First-principles data

Nb2V4O9 (P3c1), (11-20) surface; r2SCAN; E_surf: 1.6 J/m^2